Simulation summary

low-density a-InGaZnO4 model with ρ = 4.75 g·cm⁻³, O atom (neighbours Ga at 1.82 Å (which has 4 O), Ga at 1.83 Å (4 O); 3.11 Å from the defect) at an O vacancy (charge 0; the missing O was bonded to 2 In, 1 Ga and 1 Zn; nearest metals Ga at 2.0 Å, Zn at 2.5 Å, In at 2.6 Å, In at 2.9 Å and Zn at 3.3 Å) | DFT (r2SCAN) (remark: not checked against measurements; a learned potential made the glass; with the core hole its sign may differ) | initial-state O 1s core-level shift (CLS) from the mean O binding energy in the defect-free film: -0.51 eV | ΔEB(O 1s, initial state) with respect to the same site in the defect-free cell: -0.50 eV
V_O in amorphous Ga-Zn-O (Ga:Zn = 1:2 at. ratio), S7 (156-atom structural model) | HISS + transition-state theory with r²SCAN prefactors (remark: a learned potential made the glass; not checked against measurements; corrected for the glass's own relaxation) | diffusion activation energy of the defect (charge state +2, 100–400 °C): 1.57 eV | log10 of the Arrhenius prefactor of the diffusivity in cm²/s for charge +2 between 100 and 400 °C: -0.7
CH3-terminated amorphous SiO2 (4.1 Si-CH3 nm⁻²), Al atom (bonded to O and 2 C, and to O of the surface) of intact adsorbed AlMe2(OiPr), surface coverage 0.69 nm⁻² | PBEsol ΔSCF on r²SCAN+rVV10 geometries (remark: its lab check passed, but had no case like this; one small patch, and a learned potential made the glass; its calibration, in a metal, may not carry over) | Al 2p3/2 BE (vs. E_vac of the adsorbate-free surface, one-point calibration to experiment): 78.38 eV
isolated neutral F–Pt atom pair, lowest-lying state found, measured from the free-atom dissociation limit | scalar-relativistic Hartree-Fock (remark: not checked against measurements) | two-body interaction energy at 0.6 Å separation: 566.9 eV | two-body interaction energy at 0.7 Å separation: 319.0 eV
SiO2/Si(001) interface at a compressive biaxial strain of 1.5%, Si atom (bonded to 1 H at 1.47 Å and 3 O at 1.61 to 1.63 Å; 3.6 Å into the amorphous SiO2 from the interface) in a stack | r²SCAN ΔSCF on HSE06 geometries (remark: atoms' shifts narrowly missed their lab check; one small model of the interface; the frozen core made Si's shifts 12% too large in test molecules; includes this model's interface dipole) | ΔEB(Si 2p) referenced to the average line position inside the silicon: 3.70 eV
4H-SiC (space group P63mc), nitrogen-on-carbon substitution complexed with oxygen at an interstitial site, 4H polytype, charge -1, Cs symmetry, local vibrational mode: the highest of 2 found about its light atoms | DFT (r2SCAN) (remark: further local modes may be missing) | fractional contribution of the defect's oxygen atom to the kinetic energy of the mode: 0.52 | squared amplitude of the normalized mass-weighted eigenvector on a nearby C atom (larger value of 2 such atoms): 0.16 | fraction of the mode's kinetic energy on a nearby C atom (smaller contribution of 2 such atoms): 0.15 | kinetic energy fraction of the mode localized on the larger contributor of the 2 Si neighbors at 1.68 Å from the defect O: 0.04 | squared amplitude of the normalised mass-weighted eigenvector on a Si atom 1.68 Å from the defect O, smaller of 2 such values: 0.03 | angle between the c axis and the displacement of the defect O atom: 90 degrees
gas-phase reaction SnCl3(OiPr) → SnHCl3 + Me2CO | transition-state theory on PBE0-D3(BJ) (remark: not checked against measurements) | log10(k∞/s⁻¹) at 200 °C: -6.9 | log10(k∞/s⁻¹) at 300 °C: -3.4 | log10(k∞/s⁻¹) at 400 °C: -0.9
solid Al(C4H10O)Cl3 (C4H10O has SMILES CCOCC), molecular crystal, space group P21/c, 4 formula units per primitive cell | r²SCAN+rVV10//rev-vdW-DF2 (remark: the same calculation in rev-vdW-DF2 missed its lab check on differences between like compounds; melting and decomposition are ignored) | log10 of the 25 °C saturation vapor pressure in Pa: -1.2 | log10 of the 50 °C saturation vapor pressure in Pa: 0.1 | log10 of the 100 °C saturation vapor pressure in Pa: 2.2 | log10 of the 150 °C saturation vapor pressure in Pa: 3.7 | sublimation temperature at 1 Torr vapor pressure: 372 K
cubic InMgLi2 (space group Fm-3m), at the r2SCAN equilibrium geometry | HSE06 + Boltzmann transport with a constant mean free path (remark: the same calculation in r2SCAN missed its lab check) | apparent carrier conc. n_Hall at 295 K (from magnitude of avg. RH): 5.48 ×10²² cm⁻³ | carrier Hall mobility normalised to a mean free path of 1 nm at 295 K: 0.983 cm² V⁻¹ s⁻¹
CoSi (space group P213), Ni on Co's site | PBEsol + defect scattering theory (remark: not checked against measurements; only the initial slope, as a whole at.% may add far less; may not be converged with the cell's size) | specific residual resistivity (dilute limit): 57.5 μΩ cm per at.%
amorphous oxide with a metal composition of In:Ga:Zn = 2:3:1, In atom (neighbours O at 2.08, 2.09, 2.16 and 2.22 Å; nearest metal Ga at 2.95 Å; 2.04 Å from the defect) with the most spin in its sphere at an O vacancy (charge +1; the missing O was bonded to 3 In; nearest metals In at 2.0 Å, In at 2.1 Å, In at 2.5 Å, Zn at 3.4 Å and Ga at 3.5 Å) | HSE06 on r²SCAN geometries (remark: a learned potential made the glass; this form is never the stable one in HSE06) | l = 0 component of the spin population in the atom's PAW augmentation sphere: 0.095 electrons | p contribution to the atom's net spin in its projector augmented-wave (PAW) sphere: 0.056 electrons | d-projected spin population within the atomic PAW sphere: 0.008 electrons
elementary step CH3CH2C* + * → CH3CHC* + H* on θ-CuAl2(001) with Al termination | harmonic transition-state theory on optB88-vdW//rev-vdW-DF2 (remark: the same calculation in rev-vdW-DF2 missed its lab check on barriers; the surface itself rearranges) | log10 of the forward rate constant in s⁻¹ at 200 °C: 2.7 | log10 of the forward rate constant in s⁻¹ at 300 °C: 4.5 | log10 of the forward rate constant in s⁻¹ at 400 °C: 5.8 | common logarithm of the rate constant of the back reaction in s⁻¹ per site, at 300 °C and unit coverages: 8.1
loss of H⁺ from gas-phase BH(NH2)⁺ leaving neutral B(NH2) | ωB97M-V//ωB97X-D3(BJ) (remark: not checked against measurements) | dissociation energy D_0: 9.53 eV
gas-phase abstraction Ru(PhEt)(chd) + H → Ru(cyclo[CH2CHCHCHCHCH])(PhEt) + H2, PhEt: ethylbenzene, chd: 1,3-cyclohexadiene | ωB97M-V//ωB97X-D3(BJ) (remark: this method missed its lab check on transition metals' reaction enthalpies) | 298 K reaction enthalpy: -76.4 kJ mol⁻¹ | Gibbs free energy of reaction at 100 °C and 1 bar: -87.1 kJ mol⁻¹ | Gibbs free energy of reaction at 200 °C and 1 bar: -90.2 kJ mol⁻¹ | Gibbs free energy of reaction at 300 °C and 1 bar: -93.3 kJ mol⁻¹ | Gibbs free energy of reaction at 400 °C and 1 bar: -96.5 kJ mol⁻¹
pristine Ru(0001), O atom (bonded to C; one of 3 alike) of intact adsorbed W(CO)6, surface coverage 0.99 nm⁻² | r²SCAN ΔSCF on r²SCAN+rVV10 geometries (remark: its lab check passed, but had no case like this; at best metastable, as a reacted form is lower; a charge-transfer final state, so the main line may lie higher) | oxygen 1s electron binding energy below the Fermi level after calibration against a single experimental peak: 532.29 eV
diamond cubic Si, germanium on a lattice site complexed with chromium at an interstitial site, charge +1, spin 5/2, about C2v symmetry, nucleus: Si with 4 Si at 2.35 to 2.36 Å, 4.53 Å from the atom with the most spin, mean of 4 alike | hybrid DFT (HSE06) | net unpaired spin inside the atomic Voronoi polyhedron: 0.008 electrons | local s-channel spin population (PAW-sphere projection): 0.001 electrons | l = 1 component of the spin population in the atom's PAW sphere: 0.001 electrons | d-orbital spin population in the atom's PAW sphere: 0.001 electrons